DFT results

At the r²SCAN ΔSCF level, an O atom (bonded to 1 Zr at 2.02 Å and 3 Ti at 2.07 to 2.12 Å; 2.9 Å from the defect's centre; 1.1 Å outside the electrode's outer plane that the polarization points towards) at Cl on O's site (1.6 Å into the orthorhombic Hf0.5Zr0.5O2 from the electrode's outer plane that the polarization points towards) in a stack of orthorhombic Hf<sub>0.5</sub>Zr<sub>0.5</sub>O<sub>2</sub> sandwiched between two TiN(111) electrodes (remark: atoms' shifts narrowly missed their lab check; one small model of the interface; includes a wider rearrangement of the stack; atoms move off their sites; the stack's own moments are left out; the shift's zero is unsure by a few tenths of an eV) shows an O 1s CLS referenced to the mean line 3 to 5.5 Å from the electrode in the orthorhombic Hf<sub>0.5</sub>Zr<sub>0.5</sub>O<sub>2</sub> without the defect of -0.25 eV.
According to DFT (r2SCAN), an O atom (bonded to 1 In, 1 Ga and 2 Zn; 3.38 Å from the defect) at interstitial H (charge -1; as a hydroxyl; nearest metals Zn at 2.3 Å, Zn at 2.4 Å, Zn at 2.5 Å, In at 2.9 Å and Zn at 2.9 Å) in amorphous In-Ga-Zn-O (In:Ga:Zn = 5:1:6) (remark: such values missed their lab check; a learned potential made the glass; it may ionize in a larger cell; metals trap two of the electrons, and in HSE06 such forms are almost never as stable as charge +1; includes a lasting rearrangement of the glass) has a ¹⁷O C_Q of -4.25 MHz and an EFG asymmetry parameter η of 0.75.
At the harmonic transition-state theory on RPBE//rev-vdW-DF2 level, the reaction Ru(dmbd)(CO)3* → Ru(CH3C(CH2)C(CH2)CH2)(CO)3* + H* on Ru(10-15) (dmbd: 2,3-dimethylbutadiene) (remark: it probably has a faster way to split) shows a log10(k<sub>1</sub>/s⁻¹), forward step, T = 200 °C of 6.9, a log10(k<sub>1</sub>/s⁻¹), forward step, T = 300 °C of 7.9, a log10(k<sub>1</sub>/s⁻¹), forward step, T = 400 °C of 8.6, a log₁₀(k_−1/s⁻¹), reverse step, per site with θ = 1 for each reacting adsorbate, T = 300 °C of 8.4 and a log10 of the reactive sticking coefficient at 300 °C of 0.0.
At the PBEsol on HSE06 geometries level, the Cl<sub>O</sub>-F<sub>i</sub> complex in monoclinic ZrO<sub>2</sub> (charge +1, spin 1/2, on the O site with 3 Zr at a mean 2.09 Å, about C1 symmetry, nucleus: F with 3 Zr at 2.19 to 2.50 Å, 1 O at 2.40 Å and 1 Cl at 2.49 Å, part of the defect, 3.96 Å from the atom with the most spin) (remark: this charge is never the stable one; in a test radical the isotropic part was over 25% off the all-electron value) shows a Fermi contact hyperfine constant for ¹⁹F of 8.12 MHz and an anisotropic ¹⁹F hyperfine constant b (A∥ = a + 2b) of 19.8 MHz.
At the DD-r²SCAN level, Ti on Hf's site next to a vacancy of O in monoclinic HfO2 [P21/c] (in its lowest form at each charge) (remark: not checked against measurements) shows a relaxation volume ΔV<sub>rel</sub> of the +2 charge state, Fermi energy at the valence band edge of -5.8 Å3, a relaxation volume (charge state +2, electron reservoir at the CBM) of -3.3 Å3, a linear strain dependence of the formation energy under in-plane biaxial tension on (001), defect charge +2, Fermi level pinned at the valence band edge of 121 meV/% and a first derivative of the defect formation energy with respect to tensile strain, [100] uniaxial stress, q = +2, Fermi level pinned at the top of the valence band of 74 meV/%.
According to optB88-vdW//rev-vdW-DF2, the reaction Ni(dmap)2(g) + 2 BH3(g) → Ni(s) + 2 BH2OCH(CH2N(CH3)2)(CH3)(g) + H2(g) (dmap: 1-dimethylamino-2-propoxide) (remark: this method missed its lab check, putting depositions too far uphill) has a reaction energy (electronic) of -4.37 eV, a Δ<sub>r</sub>G at 200 °C, p<sub>i</sub> = 1 bar for every gas of -4.20 eV, a Δ<sub>r</sub>G at 300 °C, p<sub>i</sub> = 1 bar for every gas of -4.18 eV and a Δ<sub>r</sub>G at 400 °C, p<sub>i</sub> = 1 bar for every gas of -4.17 eV.
According to DFT (r2SCAN), an O atom (bonded to 1 Ga and 3 Zn; 3.51 Å from the defect) at an O vacancy (charge 0; the missing O was bonded to 2 Ga and 1 Zn; nearest metals Ga at 1.5 Å, Ga at 1.5 Å, Zn at 2.3 Å, Ga at 2.9 Å and Ga at 3.3 Å) in amorphous Ga-Zn oxide (Ga:Zn = 2:1) (remark: not checked against measurements; a learned potential made the glass; with the core hole its sign may differ) has an initial-state ΔBE(O 1s) vs. the O mean in the defect-free film of -0.04 eV and an O 1s BE shift (initial state only, same atom, defective minus pristine) of 0.14 eV.
At the hybrid DFT (HSE06) level, O on C's site with added H near the interface of nitrided SiO2 on the polar faces of 4H-SiC (Si-face 4H-SiC(0001)/nitrided SiO<sub>2</sub> interface 1, 6.8 Å on the 4H-SiC side) (remark: one site in one model; the passivant doesn't stay bonded at the defect; this method missed its lab check) shows an A<sub>iso</sub>(29Si) of the atom with the highest spin population, q = 0 of -424.0 MHz.
At the PBEsol on r²SCAN geometries level, Li<sub>V</sub> in V<sub>2</sub>AlC [P6<sub>3</sub>/mmc, hexagonal] (remark: not checked against measurements) shows a solution energy of Li relative to bulk Li and bulk V of 2.06 eV.
According to r²SCAN with HSE06 band edges, K<sub>i</sub> in B<sub>4</sub>C [Cm, monoclinic] (remark: a lower state may be missing; the carriers may be the host's own; such peaks were too low in GaN) has a peak emission energy E<sub>em</sub> for hole capture at charge 0 (if radiative) of 2.26 eV.
At the RPBE level, NbC [Fm-3m] (in shear on (110) along [1-10], other stresses relaxed) (remark: the same calculation in r2SCAN missed its lab check; in r2SCAN an instability sets in before the peak) shows an ideal shear strength (first maximum of the true stress) of 33.0 GPa.
At the r²SCAN+rVV10 with HSE06 band edges level, Fe<sub>i</sub> in tellurobismuthite (Bi<sub>2</sub>Te<sub>3</sub>) (remark: a lower state may be missing; a further charge may be stable; this method missed its lab check) shows a lowest stable defect charge state of 0.00 e.
At the r²SCAN on r²SCAN+rVV10 geometries level, a Fe atom (in C8H17FeN2; bonded to 2 N, and to 2 O of the surface) of the adsorbed product of the step O-H* + Fe(iPr-amd)2 → O-Fe(iPr-amd)* + HiPr-amd (iPr-amd = N,N'-diisopropylacetamidinato) on OH-terminated α-cristobalite SiO<sub>2</sub>(101) bearing 4.9 single Si–OH groups per square nanometer (θ = 0.61 nm⁻²) (remark: the product may have lower forms; less sure, as electrons probably drifted into a level that the hole pulls down) shows a Q<sub>Bader</sub> of Fe (final state, incl. core-hole charge) of 1.39 e, a spin moment on the iron atom in the core-hole final state of 2.71 Bohr magnetons and an adsorbate's uptake of Bader electrons in response to core ionisation (overstates the charge transfer) of 0.27.
At the PBEsol on r²SCAN geometries level, Pt migration by the interstitial mechanism in TaB2 [P6/mmm] (remark: not checked against measurements) shows an E<sub>m</sub> in the (001) plane of 4.52 eV, an upper bound on the migration barrier for three-dimensional diffusion of 5.05 eV, a transition-state solution energy of Pt, highest saddle, vs. elemental bulk Pt of 11.20 eV, an energy of the true interstitial relative to the lowest-energy configuration, in which it occupies a host site of 4.90 eV and a migration barrier for purely interstitial diffusion, without occupying a host lattice site of 0.10 eV.
According to r²SCAN on r²SCAN+rVV10 geometries, oxygen-doped 2H-MoTe<sub>2</sub> (P63/mmc) at a doping concentration of 1.6×10²¹ cm⁻³ (6.25% of Te sites) (layered bulk, periodic dopants (q = 0), undoped r2SCAN+rVV10 cell, w/o SOC) (remark: not checked against measurements) has an E_K − E<sub>c</sub> in the undoped host of 0.139 eV, a variation with doping of E<sub>c</sub>,K − E<sub>CBM</sub> of -0.257 eV, an undoped-host depth of the valence-band extremum at K below the valence-band edge of 0.071 eV and a change upon doping in how far the K valence valley lies below the VBM of 0.321 eV.
At the LAK on r²SCAN geometries level, an In atom (neighbours O at 2.06, 2.09, 2.10, 2.12 and 2.18 Å; nearest metal In at 3.19 Å; 2.17 Å from the defect) at an O vacancy with one H 2.9 Å away (charge 0; as H on metal; the missing O was bonded to 2 In, 1 Ga and 1 Zn; the metals nearest to the vacant site are Ga at 1.6 Å, In at 2.2 Å, In at 2.3 Å, Zn at 2.4 Å and Ga at 3.2 Å) in amorphous In-Ga-Zn-O (In:Ga:Zn = 3:1:1) (remark: not checked against measurements; a learned potential made the glass; the structure isn't a minimum in HSE06; it may ionize in a larger cell; the isotropic part lacks core polarization; this form is never the stable one in HSE06) shows a ¹¹⁵In Fermi contact hyperfine coupling of 36.4 MHz, a ¹¹⁵In hyperfine interaction along the principal axis of weakest coupling of 29.3 MHz, a ¹¹⁵In A-tensor principal value (middle by absolute value) of 31.8 MHz and a ¹¹⁵In A-tensor principal value (largest by absolute value) of 48.2 MHz.
At the DFT (r2SCAN) level, Co occupying a Ni site at the coincidence-site-lattice Σ5 (210)[001] symmetric tilt boundary in fluorite NiSi<sub>2</sub> (areal solute density 1/1.30 nm⁻²) (remark: not checked against measurements; the cut leaves faces that lie above the crystal's plain ones) shows a solute-induced change in the work of separation per solute atom in the Rice-Wang model, lowest-energy site on either fracture surface (negative = embrittling) of 0.45 eV, a change in work of separation per unit area (solute at its most stable site on either fracture surface) of 0.06 J/m2 and a ΔE<sub>seg</sub>,surf vs substitutional site in bulk NiSi<sub>2</sub>, most stable site on either fracture surface, negative if bound of 0.55 eV.
According to DD-r²SCAN, the Si<sub>C</sub>-H<sub>i</sub> complex in 4H-SiC (k-type C site, M = 1 μB (q = 0), M = 0 μB (q = -1), metastable structure at q = 0) (remark: one charge is never the lowest (negative U); such values missed their lab check) has a photon energy of vertical emission on electron capture at charge 0, if radiative of 1.53 eV, a vertical absorption energy for exciting an electron from the defect at charge -1 to the conduction band of 2.21 eV, a vertical emission energy for radiative hole capture at charge state -1 of 1.30 eV and a vertical valence-band-to-defect transition energy, initial charge 0 of 1.97 eV.
At the rev-vdW-DF2 level, the reaction cyclo[C(CH3)N(CH3)SiHN(CH3)]* → SiHN(C(CH3)(NCH3))(CH3)* on Ni/Si-terminated NiSi(010) (axes b < a < c) shows a stretched Si-N bond length in the TS geometry (bond breaking) of 2.41 Å, an imaginary frequency of the transition state (magnitude, rigid slab) of 148 cm^-1, a Bader charge on the adsorbate in the transition state (net) of -1.01 e and a ZPE correction to E<sub>a</sub>,fwd of -0.03 eV.
At the r²SCAN+rVV10 level, antipolar orthorhombic (Pbca) HfO<sub>2</sub> doped with 6.25 cat.% Na, charge-compensated by oxygen vacancies on 4.69% of the O sites (unstressed, disorder represented by a single Hf<sub>30</sub>Na<sub>2</sub>O<sub>61</sub> quasirandom cell) shows an average Bader charge of Na of 0.88 e, an average Bader charge of Hf of 2.72 e and an average Bader charge of O of -1.36 e.
At the RPBE//rev-vdW-DF2 level, the reaction MoO2(acac)2* + H* → MoO2(acac)* + Hacac* on Mo(110) precovered with 4.6 H per nm² (1.75 nm² cell, Hacac: acetylacetone (enol), acac: acetylacetonate) (remark: an adsorbed state may be short-lived; the barrier may be too high, as the path starts above the reactants' lowest state; the barrier may be too low, as DFT didn't follow the whole path; a lower path may have been missed; only an estimate, as no saddle converged) shows an activation energy E<sub>a</sub> (reference: reactants adsorbed separately) of 2.16 eV.
At the RPBE + transition-state theory with a kT/h prefactor level, a threefold-coordinated Si atom bonded to two O and one Si near the interface of SiO<sub>2</sub> on Si<sub>0.75</sub>Ge<sub>0.25</sub>(110) strained to the in-plane lattice constant of Si (1.4 Å into the amorphous SiO2 from interface 1, total charge 0, reaction: Si-F + H2O → Si-OH + HF) (remark: one path at one site in one model; an end point may not be fully relaxed; more than one step, with one saddle converged; not checked against measurements) shows a log10 of the backward rate constant in s⁻¹, including ZPE correction, at 125 °C of 2.0 and a log10 of the backward rate constant in s⁻¹, including ZPE correction, at 400 °C of 6.7.
At the ωB97M-V//ωB97X-D3(BJ) level, the pre-reactive complex for the protonolysis reaction Hf(OH)<sub>2</sub>Cl<sub>2</sub> + H<sub>2</sub>O → Hf(OH)<sub>3</sub>Cl + HCl in the gas phase (singlet state) (remark: not checked against measurements) shows a ΔH(298 K) relative to separated reactants of -62.5 kJ/mol.
At the DFT (r2SCAN) level, Ge<sub>Zn</sub> in ZnTe (ground-state configuration in each charge state) (remark: not checked against measurements) shows a relaxation volume ΔV<sub>rel</sub> of the +1 charge state, Fermi energy at the valence band edge of 15.0 Å3, a relaxation volume (charge state +1, electron reservoir at the CBM) of 31.2 Å3, a linear strain dependence of the formation energy under in-plane biaxial tension on (001), defect charge +1, Fermi level pinned at the valence band edge of -43 meV/% and a first derivative of the defect formation energy with respect to tensile strain, [110] uniaxial stress, q = +1, Fermi level pinned at the top of the valence band of -21 meV/%.
According to DFT (r2SCAN), an O atom (bonded to 4 In; 3.12 Å from the defect) at an O vacancy holding one H (charge +1; as H on metal; the missing O was bonded to 3 In and 1 Ga; nearest metals In at 2.1 Å, Ga at 2.2 Å, In at 2.2 Å, In at 2.5 Å and In at 3.4 Å) in amorphous In-Ga oxide (In:Ga = 3:1) (remark: such values missed their lab check; a learned potential made the glass) has a ¹⁷O C_Q of 2.56 MHz and an EFG asymmetry parameter η of 0.89.
According to hybrid DFT (HSE06), the Hf<sub>Al</sub>-Mg<sub>Al</sub> complex in AlN (charge -1, spin 1/2, about Cs symmetry, nucleus: Al with 4 N at 1.87 to 1.90 Å, 5.27 Å from the atom with the most spin) (remark: rough, as it's sensitive to the k-mesh; the isotropic part lacks core polarization) has a ²⁷Al isotropic hyperfine coupling constant of 20.2 MHz and a ²⁷Al anisotropic hyperfine constant b (A∥ = a + 2b) of 0.98 MHz.
According to rev-vdW-DF2, an ordered monolayer of the phosphonic acid C18H39O3P (R-PO(OH)2 → RPO3* + H2, R = octadecyl) on pristine Co(0001) (remark: not checked against measurements; a small difference, which magnifies errors) has a grafting energy per additional molecule between grafting densities of 3.17 and 3.81 nm⁻² (negative = favourable) of -0.7 eV and a grafting energy per additional molecule between grafting densities of 3.81 and 4.76 nm⁻² (negative = favourable) of -5.0 eV.
According to optB88-vdW//rev-vdW-DF2, the reaction SiH3CH3* → CH3* + SiH3* on Si-terminated tetragonal WSi2(112) precovered with 8.0 Cl per nm² (1.24 nm² cell) (remark: the same calculation in rev-vdW-DF2 missed its lab check on clean surfaces' barriers; the surface itself rearranges; the layer rearranges into a lower form than its reference; the layer has a lower arrangement that the search missed; counts from the reactant's rearranged layer; the top may be too high, as its layer is in a higher form than the reactant's; may include a further rebuilding of the surface; only an estimate, as no saddle converged) has an E<sub>a</sub> from the adsorbed reactant of 3.17 eV.
At the r²SCAN with HSE06 band edges level, Fe<sub>Y</sub> in cubic Y<sub>2</sub>O<sub>3</sub> (Wyckoff 8a site with 6 O neighbours, mean distance 2.28 Å, chemical potentials set to the elemental phases) (remark: not checked against measurements) shows a formation energy (E<sub>F</sub> = E<sub>g</sub>/2) of 6.52 eV and a defect charge state q (E<sub>F</sub> at midgap) of 0.00 e.
At the DFT (r2SCAN) level, a Zn atom (with a share of the trapped electrons; neighbours O at 2.03, 2.04 and 2.13 Å; nearest metal Zn at 2.61 Å; 2.01 Å from the defect) at an O vacancy holding one H (charge -1; as H on metal; the missing O was bonded to 4 Zn; nearest metals Zn at 1.9 Å, Zn at 2.0 Å, Zn at 2.1 Å, Zn at 2.2 Å and Zn at 3.4 Å) in amorphous ternary oxide containing gallium and zinc in a mole ratio of 1 to 5 (remark: such values missed their lab check; a learned potential made the glass; it may ionize in a larger cell; metals trap two of the electrons, and in HSE06 such forms are almost never as stable as charge +1) shows a ⁶⁷Zn NMR quadrupolar coupling parameter C_Q of 16.6 MHz and an EFG asymmetry parameter η of 0.75.
According to DFT (PBEsol), diffusion of the pair of substitutional Cl and a vacancy on Si sites in bulk C11b MoSi2 (remark: not checked against measurements) has a diffusion barrier of 1.41 eV.
At the HSE06 + one-dimensional multiphonon theory level, the O<sub>N</sub>-H<sub>i</sub> complex in GaN (spin-polarized, total moment 0 μB at charge state +2 and 1 μB at charge state +1, not the lowest-energy structure but a metastable one at charge state +2) (remark: one charge is never the lowest (negative U); the pair isn't bound at some charges; from an extrapolated curve; near or past the s-wave limit, so it only shows fast capture; such values missed their lab check badly, and real capture can be far faster) shows a direct multiphonon electron capture cross-section at 300 K, charge state +2 of 2.2e-13 cm², a direct multiphonon electron capture cross-section at 450 K, charge state +2 of 3.5e-13 cm², an electron trapping coefficient at 300 K via direct multiphonon emission, trap charge state +2 prior to capture of 5.7e-06 cm³/s and an E<sub>σ</sub> for electron capture near 300 K, initial charge state q = +2 of 0.04 eV.